Calculations on a pair of neutral He and Si atoms in vacuum (lowest state found, head-on (180° c.m. scattering), c.m. energies) with scalar-relativistic Hartree-Fock (remark: not checked against measurements) yield a turning-point distance for a collision energy of 1000 eV of 0.1649 Å and a turning-point distance for a collision energy of 3000 eV of 0.0823 Å.

Calculations on a pair of neutral Mo and Bi atoms in vacuum (lowest state found, head-on (180° c.m. scattering), c.m. energies) with scalar-relativistic MP2 (remark: not checked against measurements; lacks spin-orbit coupling, which matters here) yield a turning-point distance for a collision energy of 1 eV of 2.136 Å, a turning-point distance for a collision energy of 3 eV of 2.022 Å, a turning-point distance for a collision energy of 10 eV of 1.822 Å, a turning-point distance for a collision energy of 30 eV of 1.576 Å and a turning-point distance for a collision energy of 100 eV of 1.272 Å.

Calculations on an isolated pair of neutral Cr and Co atoms (lowest electronic state found, head-on collision, by centre-of-mass energy) with scalar-relativistic PBE0 (remark: not checked against measurements) yield a turning-point distance for a collision energy of 1000 eV of 0.512 Å and a turning-point distance for a collision energy of 3000 eV of 0.3545 Å.

With scalar-relativistic CCSD(T), we obtain for a pair of neutral Nb and Os atoms in vacuum (lowest state found, head-on (180° c.m. scattering), c.m. energies) (remark: not checked against measurements; lacks spin-orbit coupling, which matters here; less sure, as one determinant describes the pair poorly) a turning-point distance for a collision energy of 1 eV of 1.626 Å.

Calculations on a pair of neutral K and Y atoms in vacuum (lowest state found, head-on (180° c.m. scattering), c.m. energies) with scalar-relativistic Hartree-Fock (remark: not checked against measurements) yield a turning-point distance for a collision energy of 1000 eV of 0.555 Å and a turning-point distance for a collision energy of 3000 eV of 0.3798 Å.

With scalar-relativistic LDA, we obtain for an isolated pair of neutral Te and Ba atoms (lowest electronic state found, head-on collision, by centre-of-mass energy) (remark: not checked against measurements) a turning-point distance for a collision energy of 1 eV of 2.178 Å, a turning-point distance for a collision energy of 3 eV of 2.101 Å, a turning-point distance for a collision energy of 10 eV of 1.920 Å, a turning-point distance for a collision energy of 30 eV of 1.658 Å, a turning-point distance for a collision energy of 100 eV of 1.322 Å and a turning-point distance for a collision energy of 300 eV of 1.024 Å.

With scalar-relativistic Hartree-Fock, we obtain for a pair of neutral Rh and Hf atoms in vacuum (lowest state found, head-on (180° c.m. scattering), c.m. energies) (remark: not checked against measurements; lacks spin-orbit coupling, which matters here) a turning-point distance for a collision energy of 1 eV of 1.987 Å, a turning-point distance for a collision energy of 3 eV of 1.785 Å, a turning-point distance for a collision energy of 10 eV of 1.590 Å, a turning-point distance for a collision energy of 30 eV of 1.392 Å and a turning-point distance for a collision energy of 100 eV of 1.155 Å.

With scalar-relativistic ωB97M-V, we obtain for a pair of neutral Mo and Ru atoms in vacuum (lowest state found, head-on (180° c.m. scattering), c.m. energies) (remark: not checked against measurements) a turning-point distance for a collision energy of 1000 eV of 0.679 Å and a turning-point distance for a collision energy of 3000 eV of 0.4812 Å.